First-principles data

Within r2SCAN+rVV10, H2 adsorbed on a full inhibitor layer of aniline (bound by aniline → C6H6N* + ½ H2; 2.7 per nm²) on clean tungsten (110) surface (slab cell with a surface area of 1.48 nm²) (remark: this method missed its lab check on layers' densities and losses) is found to have a molecular adsorption energy (negative if bound) of -0.07 eV.